{"compound": "Ba3Ni2RuIr3As6", "space_group": "F222", "method": "PET-OMat-S (machine-learned potential)", "energy of formation [eV per atom]": -0.63}
{"compound": "Ru2NiCu", "space_group": "P4/mmm", "method": "DFT (PBEsol)", "energy of formation [eV per atom]": 0.26}
{"compound": "Mg6La2Ge3", "space_group": "P-62m", "method": "HSE06 hybrid DFT", "remark": "doubtful: it includes the strain energy of another functional's geometry", "energy of formation [eV per atom]": -0.49}
{"compound": "Sc2HfNiCu2Al3", "space_group": "Amm2", "method": "mBEEF", "remark": "doubtful: it includes the strain energy of another functional's geometry", "energy of formation [eV per atom]": -0.57}
{"compound": "AgRh3NiPt4", "space_group": "Fmm2", "method": "PET-OMat-S (machine-learned potential)", "energy of formation [eV per atom]": 0.05}
{"compound": "Zr4CN3", "space_group": "P-3m1", "method": "r2SCAN+D3(BJ)-ATM", "energy of formation [eV per atom]": -1.69}
{"compound": "ScHf2Zr4", "space_group": "R-3m", "method": "DFT (PBEsol)", "energy of formation [eV per atom]": 0.01}
{"compound": "AgSbS2", "space_group": "P4mm", "method": "MS2", "remark": "doubtful: it includes the strain energy of another functional's geometry", "energy of formation [eV per atom]": -0.12, "observed": "AgSbS2 (phase not stated): formation enthalpy -103 kJ/mol (298 K, EMF)"}
{"compound": "Rb2ZnGe", "space_group": "Cmcm", "method": "DFT (PBEsol)", "energy of formation [eV per atom]": -0.09}
{"compound": "Ti2V2AlN3", "space_group": "P63/mmc", "method": "r2SCAN meta-GGA", "energy of formation [eV per atom]": -1.41}
{"compound": "LiAl4InS4Se4", "space_group": "P-42m", "method": "HSE06 hybrid DFT", "energy of formation [eV per atom]": -1.07}
{"compound": "Ga2TeSe", "space_group": "C2/m", "system": "2D slab, thickness 1 layer", "method": "MS0", "remark": "doubtful: it includes the strain energy of another functional's geometry", "energy of formation [eV per atom]": -0.44}
{"compound": "HfV2O7", "space_group": "Pa-3", "method": "DFT (PBEsol)", "energy of formation [eV per atom]": -2.75}
{"compound": "Cu4MoWSe8", "space_group": "I-4m2", "method": "MACE-MPA-0 (machine-learned potential)", "remark": "doubtful: it includes the strain energy of another functional's geometry", "energy of formation [eV per atom]": -0.32}
{"compound": "Co2Pt5Ni3", "space_group": "C2/m", "method": "OFR2", "remark": "doubtful: it includes the strain energy of another functional's geometry", "energy of formation [eV per atom]": -0.09}
{"compound": "Ca4PdN2", "space_group": "Cmcm", "method": "WC", "remark": "doubtful: it includes the strain energy of another functional's geometry", "energy of formation [eV per atom]": -0.74}
{"compound": "Ni5Al3", "space_group": "Pbam", "method": "r2SCAN-L", "remark": "doubtful: it includes the strain energy of another functional's geometry", "energy of formation [eV per atom]": -0.56}
{"compound": "Ta5VMo4", "space_group": "P4/mmm", "method": "SevenNet-0 (machine-learned potential)", "energy of formation [eV per atom]": -0.24}
{"compound": "La2LuScO6", "space_group": "P-6m2", "method": "HSE06 hybrid DFT", "energy of formation [eV per atom]": -3.59}
{"compound": "Ni2Co5CuAl8", "space_group": "Amm2", "method": "r2SCAN meta-GGA", "energy of formation [eV per atom]": -0.56}
{"compound": "Sc2ZnAl3", "space_group": "Pmm2", "method": "r2SCAN meta-GGA", "energy of formation [eV per atom]": -0.51}
{"compound": "GaAlS3", "space_group": "Cmc21", "system": "2D slab, thickness 1 layer", "method": "r2SCAN+D3(BJ)", "energy of formation [eV per atom]": -1.07}
{"compound": "TaMo2SeS5", "space_group": "Cm", "method": "MACE-MPA-0 (machine-learned potential)", "remark": "doubtful: it includes the strain energy of another functional's geometry", "energy of formation [eV per atom]": -0.89}
{"compound": "Mg2Sc2Cu", "space_group": "I4/mmm", "method": "DFT (PBEsol)", "energy of formation [eV per atom]": -0.13}